Pb2Ga2S5 (Pbca): theory against experiment

Density. Measurements give 5.85 g/cm³ (orthorhombic, calculated from lattice parameters, X-ray diffraction). Calculations give 5.59 g/cm³ with DFT-r2SCAN and 5.74 g/cm³ with r2SCAN+rVV10.